Computed values

At the rev-vdW-DF2 level, CH3OH/Ir(111) with 3.1 acac nm⁻² preadsorbed (1.61 nm² cell, acac: acetylacetonate) (remark: the layer has a lower arrangement that the search missed; the search may have missed a lower arrangement of the layer) shows a C-H bond length within the adsorbate of 1.10 Å, a C-O bond length within the adsorbate of 1.43 Å and a O-H bond length within the adsorbate of 0.98 Å.